Calculated properties

beta-Si3N4, Pt_Si defect, charge -3, spin 1/2, about C1 symmetry, nucleus: N with 2 Si at 1.66 to 1.67 Å and 1 Pt at 2.16 Å, 2.16 Å from the atom with the most spin by DD-PBE0 on HSE06 geometries => isotropic hyperfine parameter A_iso of ¹⁴N 63.2 MHz, ¹⁴N anisotropic hyperfine constant b (A∥ = a + 2b) 8.61 MHz, ¹⁴N nuclear quadrupole coupling constant -2.50 MHz, spin density integrated over the atom's Voronoi cell 0.180 electrons
orthorhombic Si2N2O (Cmc21), (Vac_Si + Vac_O) complex, charge -3, spin 1/2, about C1 symmetry, nucleus: N with 3 Si at 1.72 to 1.75 Å, 1.75 Å from the atom with the most spin by r²SCAN on HSE06 geometries (remark: in a test radical the isotropic part was over 25% off the all-electron value) => isotropic hyperfine parameter A_iso of ¹⁴N 34.1 MHz, ¹⁴N anisotropic hyperfine constant b (A∥ = a + 2b) 3.11 MHz